DFT results

Within r2SCAN+rVV10, C<sub>8</sub>H<sub>24</sub>N<sub>2</sub>O<sub>4</sub>S (space group P4<sub>2</sub>/nmc) is found to have an E above hull of 127 meV/atom, an atomization energy per atom of 4.01 eV/atom and a ρ of 1.37 g/cm³.